{"formula": "rhombohedral Mg₂MnWO₆", "sg": "No. 146", "xc": "r2SCAN+U", "largest local spin moment inside an integration sphere [Bohr magnetons]": 4.10}
{"formula": "Sc6Sb2As3Te", "sg": "C2/m", "xc": "r²SCAN", "Fermi-level density of states [per eV per atom]": 0.23}